regular Hf-O bond near the Hf0.5Zr0.5O2(100) (orthorhombic)/SiO2 (amorphous) interface, 0.2 Å into the orthorhombic Hf0.5Zr0.5O2 from interface 1, total charge 0, reaction: among the atoms of Hf-O + HF, a step that breaks Zr-O, Hf-O, Hf-O, Hf-O, Si-O and F-H and forms Zr-O, Hf-O, Hf-O, Si-F and O-H by r²SCAN+rVV10 (remark: one path at one site in one model; an end point may not be fully relaxed; the path dips below its end; not checked against measurements) => energy of the reaction-path end point relative to the neutral site and HF at infinite separation -0.62 eV